## MgAgCu2 [I4/mmm], (100) surface, 7.7 Å film
DFT-LDA results
remark: doubtful: the k-mesh, or the interpolation on it, may be too coarse
workfunction: 3.93 eV

## Ca6RhPt [P-31c, no. 163], V_Rh⁰ defect, 32-atom cell
r²SCAN results
mean radial displacement of the defect's first coordination shell (positive outward): 0.060 Å
maximum host-atom displacement: 0.062 Å

## La2Y3ScTe6 [P-1], neutral La-on-Y antisite (site 1 of 2), 36-atom cell, from the pure elements
HSE results
remark: doubtful: it includes the strain energy of another functional's geometry
ΔE_f: -0.65 eV

## Ti3MoRu2(110) [P4/mmm, no. 123], 8.7 Å film
r²SCAN results
average nearest-neighbor distance: 2.601 Å
slab thickness d between the centres of the outermost atoms: 6.693 Å
minimum nearest-neighbour distance: 2.540 Å